Calculated properties

Q: What does DFT-PBEsol give for ZnMn$_{2}$S$_{3}$ [C2/c] (remark: not the ground state)?
A: The ρ is 4.806 g/cc, the average distance from each atom to its closest neighbor is 2.487 Å, the a-axis length is 6.172 Å, the lattice parameter b is 10.57 Å, the cell parameter along the c axis is 6.104 Å and the conventional unit-cell parameter β is 109.7 degrees.